First-principles data

crystal	symmetry	system	method	remark	work function φ [eV]
AgCu3Au4Sn4	C2/m	(010) surface, 13.1 Å film	DFT-PBEsol	doubtful: the k-mesh, or the interpolation on it, may be too coarse	4.61
O7Ti2V2 (0 1 0) surface	C2/m	film thickness 12.8 Å	r2SCAN+D3(BJ)-ATM	-	4.71
AgInS3Ti	-	(010) slab, film thickness ~8 Å, plane indexed on the ordered lattice	vdW-DF3-opt1	-	4.64
CoNiZnGe	F-43m	(110) surface, 6.0 Å film	BEEF-vdW	-	4.98